First-principles data

| Compound | System | Theory | Remark | Fermi-referenced W 4f7/2 XPS binding energy calibrated to a single measured peak [eV] | XPS chemical shift of W 4f7/2 from the substrate component [eV] |
|---|---|---|---|---|---|
| clean W(110) surface | surface W atom (bonded to 10 W, and to S of the adsorbate; level with the adsorbate-free surface's top heavy atom) beside reacted MeSO3H (split into CH3O2S (on W) and OH (on W)), at a coverage of 0.88/nm² | RPBE ΔSCF on r²SCAN+rVV10 geometries | its lab check passed, but had no case like this; other products may be lower | 30.93 | -0.46 |